rev-vdW-DF2 predicts that CF2 adsorbed on Ir(111) has a shortest bond from adsorbate C to surface Ir of 2.07 Å and a F-C bond length within the adsorbate of 1.37 Å.